DFT results

At the DFT (PBEsol) level, Cu$_2$Co$_2$PtNi (P4/mmm) (-0.5% biaxial strain in the (001) plane) shows a magnetic moment of 0.67 Bohr magnetons per atom.
According to hybrid DFT (HSE06), L10 MnPd (+1% biaxial strain in the (001) plane) has a magnetic moment of 0.00 Bohr magnetons per atom.
At the DFT (LDA) level, Co$_2$Si (Fm$\bar{3}$m) shows a magnetic moment of 0.12 Bohr magnetons per atom.
According to TASK, ScRuCo$_2$C (P4/mmm) (+2% biaxial strain in the (001) plane) has a magnetic moment of 0.34 Bohr magnetons per atom.
According to DFT (LDA), Mn2InGa (P4/mmm) has a magnetic moment of 1.35 Bohr magnetons per atom.
At the PBE0-1/3 level, NiZrF$_6$ (Fm$\bar{3}$m) (+1.5% biaxial strain in the (001) plane) shows a magnetic moment of 0.25 Bohr magnetons per atom.
At the DFT (PBEsol) level, CrHfAs$_2$ (P$\bar{3}$m1) (-2% biaxial strain in the (0001) plane) shows a magnetic moment of 0.00 Bohr magnetons per atom.
According to DFT (PBEsol), MnC2 (No. 191) (keeping the MnB2 lattice) has a magnetic moment of 0.00 Bohr magnetons per atom.
At the EV93 level, MnFePt (Imm2) (on the lattice of MnFeNi) (remark: doubtful: the run may have ended in a false, metastable or unconverged electronic or spin state) shows a magnetic moment of 0.23 Bohr magnetons per atom.
According to DFT (r2SCAN), Ba$_2$IrNiO$_6$ (Fm$\bar{3}$m) (+1% biaxial strain in the (001) plane) (remark: doubtful: two programs disagree under PBEsol) has a magnetic moment of 0.50 Bohr magnetons per atom.
At the DFT (PBEsol) level, ZrTiFeAl3 (R3m) shows a magnetic moment of 0.23 Bohr magnetons per atom.
At the hybrid DFT (HSE06) level, TiPdIn (Cmcm) (on the lattice of HfPdIn) shows a magnetic moment of 0.29 Bohr magnetons per atom.
At the hybrid DFT (HSE06) level, Cs$_2$KRuH$_6$ (Fm$\bar{3}$m) shows a magnetic moment of 0.10 Bohr magnetons per atom.
At the hybrid DFT (HSE06) level, L12 VPd$_3$ (+2.4% biaxial strain in the (111) plane) (remark: not the ground state) shows a magnetic moment of 0.46 Bohr magnetons per atom.
According to HSE12s, Mn4S3Te (Cm) (remark: not the ground state) has a magnetic moment of 2.50 Bohr magnetons per atom.
At the DFT (r2SCAN) level, Cr$_3$WSb$_8$ (P422) (-3.6% biaxial strain in the (110) plane) shows a magnetic moment of 0.78 Bohr magnetons per atom.
At the DFT (PBEsol) level, Au2Ni4MnMgN2 (I4/mmm) (-1% isotropic strain within the (100) plane) (remark: not the ground state) shows a magnetic moment of 0.35 Bohr magnetons per atom.
At the r2SCAN+SOC level, CsKMnF$_2$Cl$_4$ (I$\bar{4}$m2) shows a magnetic moment of 0.33 Bohr magnetons per atom.
According to optB86b-vdW, PtNi (R$\bar{3}$m) (on the lattice of CuNi) has a magnetic moment of 0.38 Bohr magnetons per atom. As measured, unstrained PtNi (disordered, Fm-3m) has a saturation moment per atom of 0.25 μB (disordered, vibrating sample magnetometer).
At the DFT (LDA) level, Fe$_3$PtB$_2$ (Fmm2) shows a magnetic moment of 1.02 Bohr magnetons per atom.
According to HLE16, CaMnCr$_4$Se$_8$ (F$\bar{4}$3m) (-0.5% uniaxial strain along [111]) has a magnetic moment of 1.21 Bohr magnetons per atom.
At the DFT (r2SCAN) level, Sr$_2$MnSnO$_6$ (I4/m) (+2.4% biaxial strain in the (001) plane) shows a magnetic moment of 0.30 Bohr magnetons per atom.
According to DFT (PBEsol), GdY$_3$O$_4$F$_4$ (Cm) has a magnetic moment of 0.58 Bohr magnetons per atom.
According to MS1, Ti$_2$PdAl$_3$ (R$\bar{3}$m) has a magnetic moment of 0.38 Bohr magnetons per atom.
According to PBEsol+SOC, DyIrSi$_3$ (I4mm) (+1% uniaxial strain along [100]) has a magnetic moment of 0.90 Bohr magnetons per atom.
According to HSE03, TiCoNiAl (F$\bar{4}$3m) has a magnetic moment of 0.50 Bohr magnetons per atom.
According to DFT (PBEsol), AgMnO2 (P2/c) (on the lattice of NaMnO2) has a magnetic moment of 0.00 Bohr magnetons per atom.
At the hybrid DFT (HSE06) level, CrFePd$_8$Au$_2$ (Fmmm) (remark: not the ground state) shows a magnetic moment of 0.67 Bohr magnetons per atom.
At the DFT (r2SCAN) level, Mn2SnS4 (Cmmm) (+2.25% shear strain between [010] and [100]) shows a magnetic moment of 0.00 Bohr magnetons per atom.
At the AM05 level, MnIr4 (I4/m) (remark: not the ground state) shows a magnetic moment of 0.57 Bohr magnetons per atom.
According to DFT (LDA), Hg$_2$Mn$_3$S$_2$Te$_3$ (R3m) (on the lattice of Hg2Zn3S2Te3) has a magnetic moment of 1.47 Bohr magnetons per atom.
At the DFT (r2SCAN) level, NiPt$_5$Rh$_2$ (I4/mmm) shows a magnetic moment of 0.37 Bohr magnetons per atom.